Computed values

| crystal | system | theory | remark | E_b (positive = bound) vs. H_i at 6.8 Å depth in 4H-SiC, E_F = E_VBM of 4H-SiC [eV] |
|---|---|---|---|---|
| B_C with added H near the interface of SiO₂ on the 4H polytype of SiC, (11-20) face | 2.2 Å on the 4H-SiC side of interface 1 | r²SCAN | one site in one model; includes a wider rearrangement of the stack; not checked against measurements | 1.10 |